Computed values

Crystal	Symmetry	System	Theory	Remark	Result	expt.
BaPdNiSi	R3m	-	DFT (PBEsol)	-	density of states within about 0.2 eV of the Fermi level 0.651 states/eV per atom; mean Fermi velocity 5.004 10⁵ m/s; shear modulus (Hill average) 24.15 GPa; Young's modulus (Hill average) 65.18 GPa; elastic constant C11 127.7 GPa; elastic constant C12 60.13 GPa	-
Mg4LaY	F-43m	-1.5% biaxial strain in the (110) plane	r²SCAN+rVV10	-	density of states within about 0.2 eV of the Fermi level 0.907 states/eV per atom	-
Ni$_{3}$In	P6$_{3}$/mmc	-2.4% axial strain in the [1$\bar{1}$00] direction	WC	-	density of states within about 0.2 eV of the Fermi level 1.121 states/eV per atom; spin polarisation near the Fermi level -39.23 %; largest spin moment on one atom 0.199 μB	-
CuNb2Sb3	P-4m2	-0.75% uniaxial strain along [001]	rev-vdW-DF2	-	density of states within about 0.2 eV of the Fermi level 0.571 states/eV per atom; energy relative to the unstrained cell 0.617 meV/atom; uniaxial stress, positive in tension -1.440 GPa	-
antiperovskite Ni$_{3}$ZnC	-	under biaxial strain of -0.8% in the (001) plane	optB88-vdW	-	density of states within about 0.2 eV of the Fermi level 0.948 states/eV per atom; energy relative to the unstrained cell 1.655 meV/atom; mean in-plane stress, positive in tension -3.172 GPa	-
hexagonal FeGe	P6/mmm	-	r²SCAN-L	-	density of states within about 0.2 eV of the Fermi level 0.728 states/eV per atom; spin polarisation near the Fermi level -31.72 %; largest spin moment on one atom 1.534 μB	ordered moment = 1.7 μB (hexagonal, for Fe, neutron diffraction)
ScSb (scandium antimonide)	P6$_{3}$/mmc	pressurized to 0.5 GPa	HSE06 hybrid DFT	-	density of states within about 0.2 eV of the Fermi level 0.146 states/eV per atom	-
MnNiCu	I4mm	-	HSE06 hybrid DFT	doubtful: the k-mesh, or the interpolation on it, may be too coarse	density of states within about 0.2 eV of the Fermi level 0.331 states/eV per atom	-